| compound | space group | method | result |
|---|---|---|---|
| Sc₂Mg₆N | P3̄1m, #162 | r²SCAN | shear modulus 30 GPa; Young's modulus 77 GPa |
| B₆Sb | R3̄m, #166 | r2SCAN+rVV10 with the gap of HSE06, with independent particles | film's extinction coefficient k at 633 nm 0.00; film's refractive index n at 633 nm 2.92 |